Computed values

We ran PBEsol on Al solute diffusion along the fcc-Rh Σ7 (321)/[$\bar{1}$11] symmetric tilt GB (remark: the same calculation in r2SCAN missed its lab check) and found that its energy of the substitutional Al above the most stable state of Al there is 0.00 eV, its energy of the pair of substitutional Al and a vacancy on Rh sites above the most stable state of Al there is 0.99 eV and its energy of the Al interstitial or interstitialcy above the most stable state of Al there is 1.00 eV.

We ran r²SCAN with a full core hole on an O atom (neighbours Ga at 1.85 Å (which has 4 O), Zn at 1.97 Å (3 O), Zn at 2.06 Å (3 O), Zn at 2.09 Å (5 O); 2.75 Å from the defect) at an O vacancy (charge 0; the missing O was bonded to 1 Ga and 2 Zn; nearest metals Ga at 1.5 Å, Zn at 1.6 Å, Zn at 2.0 Å, Ga at 3.1 Å and Zn at 3.6 Å) in Ga-Zn-O in the amorphous phase (Ga:Zn at. ratio 1:2) (1 eV broadening applied, energy calibrant: measured ZnO peak) (remark: such values missed their lab check; a learned potential made the glass) and found that its onset of the O K-edge absorption (where the cross-section reaches 0.25 Mb) is 531.95 eV, its centroid of the O K-edge absorption (over 528 to 548 eV) is 538.70 eV, its peak energy of the O K-edge absorption (1st of 2 peaks) is 536.6 eV and its peak energy of the O K-edge absorption (2nd of 2 peaks) is 542.0 eV.

When an O atom (bonded to 1 In and 3 Zn; 2.84 Å from the defect) at interstitial H (charge -1; as a hydroxyl; nearest metals Zn at 2.5 Å, Zn at 2.6 Å, Zn at 2.6 Å, Zn at 2.7 Å and In at 2.7 Å) in amorphous In-Zn oxide (In:Zn = 1:5) is calculated with HSE06 on r²SCAN geometries (remark: such values missed their lab check; a learned potential made the glass; it may ionize in a larger cell; metals trap two of the electrons, and in HSE06 such forms are almost never as stable as charge +1; includes a lasting rearrangement of the glass), the quadrupole coupling C_Q of ¹⁷O is 2.72 MHz.

When indium monophosphide (No. 186) (wurtzite phase, under uniaxial tensile stress in the [0001] direction) is calculated with r2SCAN, the true tensile stress (at 15% tensile strain) is 12.6 GPa, the true tensile stress (at 16% tensile strain) is 12.6 GPa, the true tensile stress (at 17.5% tensile strain) is 12.5 GPa and the true tensile stress (at 20% tensile strain) is 11.3 GPa.

When the gas-phase dissociation MoCpH(CO) → MoH(CO) + Cp is calculated with CCSD(T)//ωB97X-D3(BJ) (remark: not checked against measurements; some of this molecule's thresholds have a large triples correction), the bond dissociation energy at 0 K is 4.25 eV.

We ran r2SCAN on a Ga atom (bonded to 4 O at 1.83 to 1.87 Å) (the higher in coupling of 2 such) in amorphous In-Ga-Zn oxide (In:Ga:Zn = 1:4:1) (defect-free, quenched sample 8) (remark: such values missed their lab check; a learned potential made the glass) and found that its quadrupole coupling C_Q of ⁷¹Ga is 16.6 MHz and its field-gradient asymmetry η is 0.68.

We ran rev-vdW-DF2 on r²SCAN+rVV10 geometries on one H2 molecule in non-crystalline Na$_2$Si$_2$O$_5$ (at one cell's bottleneck, in a ring of 2 Na, 5 Si and 7 O atoms, centred 1.1 Å from the nearest atom of the undisturbed glass, closest contact H to O 2.15 Å) (remark: not checked against measurements; a learned potential made the glass; bonds of the glass change; one of the path's saddles is unconfirmed, so the barrier may be too low) and found that its barrier to permeation (highest point of the easiest path through the glass, relative to the free gas) is 0.48 eV and its barrier to diffusion (highest point of the easiest path through the glass, relative to the lowest site) is 0.59 eV.

We ran DD-r²SCAN on Co on B's site in BN (F-43m) (net spin 2 μB at charge 0 and 3 μB at charge -1) (remark: such barriers missed their lab check, and real ones can be far lower) and found that its Marcus capture barrier (hole capture at charge -1) is 1.46 eV.

When atomic hydrogen adsorbed on the Si-terminated (111) surface of NiSi$_2$ with 7.8 preadsorbed CO per nm² (in-plane cell area 1.15 nm²) is calculated with rev-vdW-DF2 (remark: the layer has a lower arrangement that the search missed; the layer is metastable), the net Bader charge on the adsorbate is -0.58 e, the work function change on adsorption is 0.05 eV and the highest harmonic wavenumber of the adsorbate is 2052 cm-1.

When the nearest metal to an H on metal at an O vacancy holding one H (charge -1; with two electrons trapped on metals) in melt-quenched amorphous InGaZnO$_4$ (quench rate 3 K/ps) is calculated with r²SCAN ΔSCF (remark: not checked against measurements; a learned potential made the glass; without the cell's charged background, about 0.2 eV higher per unit of positive charge; most sites may ionize in a larger cell; some sites include a lasting rearrangement of the glass; most sites are probably less stable than at charge +1), the core-level Ga 2p binding-energy shift (relative to its element's mean in the defect-free film, mean over 7 sites where that is Ga) is -0.19 eV, the core-level Ga 2p binding-energy shift (relative to its element's mean in the defect-free film, lowest of 7 sites where that is Ga) is -0.63 eV and the core-level Ga 2p binding-energy shift (relative to its element's mean in the defect-free film, highest of 7 sites where that is Ga) is 0.16 eV.

When the reaction O-H* + Zr(NMe2)4 → O-Zr(NMe2)3* + HNMe2 (first ligand exchange) on Ge(100) (2×1) dimer surface, one OH and one H per dimer, OH on the same-side atom of successive dimers (A = 1.28 nm² per surface cell) is calculated with HSE06-D3(BJ)//r²SCAN+rVV10 with a ωB97M-V cluster correction (remark: not checked against measurements), the adsorption energy before reaction (negative if bound) is -1.39 eV, the reaction energy (from the separated reactants to the separated products) is -1.47 eV, the reaction energy (from the separated reactants to the adsorbed products, before desorption) is -2.46 eV and the desorption energy of the gaseous product is 0.98 eV.

We ran G0W0@ωB97X-D3(BJ)//ωB97X-D3(BJ) on gaseous GeH3(OtBu) (name: (tert-butoxy)germane) and found that its binding energy of occupied level 7 (counted from the highest, with levels of like energy grouped) is 13.3 eV, its binding energy of occupied level 8 (counted from the highest, with levels of like energy grouped) is 14.2 eV, its binding energy of occupied level 9 (counted from the highest, with levels of like energy grouped) is 15.5 eV, its binding energy of occupied level 10 (counted from the highest, with levels of like energy grouped) is 15.9 eV, its binding energy of occupied level 11 (counted from the highest, with levels of like energy grouped) is 17.6 eV and its binding energy of occupied level 12 (counted from the highest, with levels of like energy grouped) is 19.4 eV.

When an O atom (bonded to 3 In and 1 Ga; 2.56 Å from the defect) at interstitial H (charge -1; as H on metal; nearest metals In at 1.8 Å, In at 1.9 Å, In at 2.9 Å, In at 3.2 Å and In at 3.3 Å) in In-Ga-O in the amorphous phase (In:Ga at. ratio 3:1) is calculated with HSE06 on r²SCAN geometries (remark: such values missed their lab check; a learned potential made the glass; usually not the lowest form at this charge), the quadrupole coupling C_Q of ¹⁷O is 2.89 MHz.

When a Zn atom (bonded to 4 O; 2.59 Å from the defect) at interstitial H (charge +1; as a hydroxyl; nearest metals Zn at 2.4 Å, Ga at 2.4 Å, Zn at 2.6 Å, In at 2.7 Å and Ga at 3.3 Å) in a-In–Ga–Zn–O with cation ratio In:Ga:Zn = 1:1:4 is calculated with r2SCAN (remark: such values missed their lab check; a learned potential made the glass; includes a lasting rearrangement of the glass), the quadrupole coupling C_Q of ⁶⁷Zn is 36.6 MHz and the field-gradient asymmetry η is 0.17.

When interstitial H in amorphous In-Zn oxide (In:Zn = 1:2) (mean over samples) is calculated with r²SCAN + transition-state theory (remark: a learned potential made the glass; the activation energy is too high, to judge by measurements), the log10 of the defect's diffusivity in cm²/s (at 100 °C, Fermi level at the conduction band minimum, with trapping at charge -1) is -16.8, the log10 of the defect's diffusivity in cm²/s (at 200 °C, Fermi level at the conduction band minimum, with trapping at charge -1) is -13.5, the log10 of the defect's diffusivity in cm²/s (at 300 °C, Fermi level at the conduction band minimum, with trapping at charge -1) is -11.4 and the log10 of the defect's diffusivity in cm²/s (at 400 °C, Fermi level at the conduction band minimum, with trapping at charge -1) is -9.9.

When the cleavage of the Al–As bond by H3PO4 in water for the AlCl2(H2O)-AsH2 cluster model of AlAs (3 further explicit waters, etchant at 1 mol/L, a path on which the metal first binds the new group) is calculated with ωB97M-V/SMD//B3LYP-D4 (remark: this method missed its lab check; the change with temperature is unreliable; the metal has fewer neighbors than in many solids, so may react far more easily than its film; the metal may hold too few waters; ωB97M-V's barriers on metals are below measured ones), the Gibbs energy barrier at 80 °C (largest rise from the reactants or any minimum reached first) is 52.5 kJ/mol, the log10 of the Eyring rate per bond in s⁻¹ (80 °C, 1 mol/L of etchant) is 5.1, the Gibbs energy barrier at 160 °C (largest rise from the reactants or any minimum reached first) is 54.5 kJ/mol and the log10 of the Eyring rate per bond in s⁻¹ (160 °C, 1 mol/L of etchant) is 6.4.

We ran PBEsol on La,Nb-codoped polar orthorhombic HfO$_2$ (Pca2₁) with 6.25% La and 6.25% Nb on the cation sites (polar-phase (001) in-plane lattice, ε$_∥$ = +2%, this phase in its lowest-energy epitaxial orientation, single quasirandom Hf$_{28}$La$_2$Nb$_2$O$_{64}$ supercell) (remark: not checked against measurements) and found that its shortest edge of the pseudocubic cell is 4.996 Å, its middle edge of the pseudocubic cell is 5.158 Å and its longest edge of the pseudocubic cell is 5.357 Å.

We ran transition-state theory on rev-vdW-DF2//r²SCAN+rVV10 on the reaction O-H* + O-GeF3* → (O)2GeF2* + HF (later ligand exchange; following O-H* + GeF4 → O-GeF3* + HF; the grafted Ge is bonded to one O and one OH of the surface) on amorphous SiO2 with 4.1 OH per nm² (1.45 nm² cell) (remark: r2SCAN+rVV10 missed its lab check on barriers; one patch of a glass that a learned potential made) and found that its log10 of the rate constant of crossing the barrier in s⁻¹ (100 °C) is 2.1, its log10 of the rate constant of crossing the barrier in s⁻¹ (200 °C) is 4.3, its log10 of the rate constant of crossing the barrier in s⁻¹ (300 °C) is 5.7 and its log10 of the rate constant of crossing the barrier in s⁻¹ (400 °C) is 6.7.

When As on N's site next to Mn on Ga's site in wurtzite GaN (P63mc) (charge +2, spin 1, about C3v symmetry, nucleus: Ga with 4 N at 1.94 to 1.98 Å, 4.75 Å from the atom with the most spin) is calculated with r²SCAN on HSE06 geometries (remark: the isotropic part lacks core polarization; in a test radical the isotropic part was over 25% off the all-electron value), the isotropic ⁶⁹Ga hyperfine coupling a is 1.89 MHz and the axial ⁶⁹Ga hyperfine coupling b (A∥ = a + 2b) is 0.35 MHz.

When an O atom (in C7H12HfNO; bonded to H and Hf, and to La of the surface; accepting an H bond from O) of the adsorbed product of the step O-Hf(C5H5)(NMe2)2* + H2O → O-Hf(C5H5)(NMe2)(OH)* + HNMe2 (earlier: HfCp(NMe2)3 binds at O-H and loses NMe2 as HNMe2) on hydroxyl-terminated hexagonal La$_2$O$_3$(0001) with a surface OH density of 10.0 nm⁻² (coverage 0.83 × 10¹⁴ cm⁻²) is calculated with HSE06 ΔSCF on r²SCAN+rVV10 geometries (remark: its lab check passed, but had no case like this; one of several forms of this termination; the surface is metastable, as it has a lower form; the substrate's O line converged slowly; the product may have lower forms; a little less sure, as it converged slowly), the core-level O 1s binding-energy shift (relative to the substrate's own line) is 2.99 eV.

We ran PBEsol + harmonic transition-state theory on rescaled r²SCAN geometries and vibrations on one additional O atom incorporated in an amorphous Ru$_{80}$P$_{20}$ matrix (averaged over cells, tunneling neglected) (remark: not checked against measurements; a most stable site has a host atom moved to another place, and a lower one may have been missed; for H in metallic glasses such barriers are mostly above the measured ones; a learned potential made the glass; may be off by several orders of magnitude) and found that its log10 of the diffusivity in m²/s (25 °C) is -31.0, its log10 of the diffusivity in m²/s (100 °C) is -26.1 and its log10 of the diffusivity in m²/s (400 °C) is -17.5.

We ran r²SCAN ΔSCF on r²SCAN+rVV10 geometries on a surface As atom (bonded to Ga and In, and to O of the adsorbate; 1.1 Å above the adsorbate-free surface's top heavy atom) beside intact adsorbed O2 on bare In0.5Ga0.5As(110) (coverage 0.69 per nm²) (remark: its lab check passed, but had no case like this; the alloy is an ordered stand-in; a bond of the surface opens) and found that its core-level As 3d5/2 binding-energy shift (relative to the substrate's own line) is 0.77 eV, its initial-state part of the As 3d5/2 shift (relative to the substrate's own line) is 0.44 eV and its final-state (screening) part of the As 3d5/2 shift (relative to the substrate's own line) is 0.33 eV.

When the etch step HCl(g) → Cl (on 1 Ti) + H (on 1 O), with the surface's Ti-O parted (HCl splitting its H-Cl bond, starting over Ti and O) on bare anatase TiO2(001) (1.28 nm² cell) is calculated with r²SCAN+rVV10 (remark: the surface is metastable, as it has a lower form), the zero-point correction to the reaction energy (from the separated reactants to the product) is 0.13 eV.

We ran PBEsol on a freestanding 0.8 nm (111) film of nickel (No. 225) (number of atomic layers N = 4) (remark: this method missed its lab check on elements' work functions) and found that its work function is 5.24 eV.

When the Y$_{Al}$–V$_{N}$ center in wurtzite aluminium nitride (No. 186) (q = +3) is calculated with r2SCAN (remark: such values missed their lab check, which had only other elements), the initial-state Al 2p binding-energy shift from the perfect crystal (mean over 2 atoms 2.8 Å from the defect's centre) is 2.12 eV, the initial-state Al 2p binding-energy shift from the perfect crystal (one atom 3.0 Å from the defect's centre) is 1.75 eV and the initial-state Al 2p binding-energy shift from the perfect crystal (mean over 2 atoms 3.3 Å from the defect's centre) is 1.10 eV.

When C on O's site in HfO2 (Pca21) (on the O site with 4 Hf neighbours at a mean 2.18 Å, net spin 0 μB at charge +2 and 1 μB at charge +1, in a metastable form at charge +1) is calculated with r2SCAN (remark: it has rearranged away from the named sites; such values missed their lab check), the emission width at 0 K (hole capture at charge +1) is 0.49 eV.

We ran HISS on Al$_{Si}$ in zircon-type ZrSiO$_4$ (total magnetization (μB): 2 for q = +1, 1 for q = 0) (remark: the same atoms are lower as another defect; such values missed their lab check) and found that its effective phonon energy (charge +1, along the +1/0 configuration coordinate) is 37 meV, its relaxation energy (charge 0, from the geometry of charge +1) is 1.43 eV, its Huang Rhys factor (charge 0, from the geometry of charge +1) is 30, its effective phonon energy (charge 0, along the +1/0 configuration coordinate) is 42 meV and its emission width at 0 K (electron capture at charge +1) is 0.57 eV.

When a surface Si atom (bonded to H and 2 Si, and to O of the adsorbate; 1.4 Å above the adsorbate-free surface's top heavy atom) beside reacted RuO4 (split into HO3Ru (with H from the slab, on Si) and O (on Si)) on H-terminated Si(110) (one H per top-layer Si atom) (coverage 0.80 × 10¹⁴ cm⁻²) is calculated with r²SCAN ΔSCF on r²SCAN+rVV10 geometries (remark: its lab check passed, but had no case like this; other products may be lower), the core-level Si 2p3/2 binding energy (from the vacuum level of the adsorbate-free surface, calibrated to one measured line) is 104.08 eV, the core-level Si 2p3/2 binding-energy shift (relative to the substrate's own line) is 0.20 eV, the initial-state part of the Si 2p3/2 shift (relative to the substrate's own line) is -0.50 eV and the final-state (screening) part of the Si 2p3/2 shift (relative to the substrate's own line) is 0.70 eV.

We ran HSE06 on an N vacancy with added H near the Si$_3$N$_4$/Si(001) interface (within non-crystalline Si$_3$N$_4$, 0.3 Å from interface no. 1) (remark: one site in one model; shallow levels aren't counted; the passivant doesn't stay bonded at the defect; the defect moves or rebonds away from this site; includes a wider rearrangement of the stack; its depth differs with its charge) and found that its stable charge with the Fermi level at the VBM of Si is 2 e and its stable charge with the Fermi level at the CBM of Si is 0.00 e.

We ran optB88-vdW//rev-vdW-DF2 on the reaction SiH3N(CH3)2* → SiH2N(CH3)2* + H* on Si-terminated Mo3Si(110) precovered with 14.8 F per nm² (1.35 nm² cell) (remark: the same calculation in rev-vdW-DF2 missed its lab check on clean surfaces' barriers; the surface itself rearranges; counts from the reactant's rearranged layer; the top may be too high, as its layer is in a higher form than the reactant's; may include a further rebuilding of the surface; the saddle is mainly another motion than the bond's breaking; it binds differently on the clean surface) and found that its energy of the transition state less that on the clean surface, both relative to the gas is 2.20 eV.

We ran PBEsol on HSE06 geometries on Pt$_{Ti}$ in tetragonal strontium titanium trioxide (No. 140) (charge +1, spin 1/2, about C1 symmetry, nucleus: Ti with 6 O at 1.84 to 2.07 Å, 3.98 Å from the atom with the most spin) (remark: some of the distortion may be the host's own) and found that its net spin on the atom (in its Voronoi cell) is -0.003 electrons.

When one additional S atom incorporated in an amorphous Ta$_{36}$Si$_{14}$N$_{50}$ matrix (in one cell, at the most stable site, with nearby atoms Si 2.13, Ta 2.48, Ta 2.64, Ta 2.67 Å away) is calculated with r2SCAN (remark: a most stable site has a host atom moved to another place, and a lower one may have been missed; a learned potential made the glass), the Bader charge of S is -1.21 e, the rough partial volume of S is 16.9 Å³ and the largest displacement of a host atom (one of N) is 2.31 Å.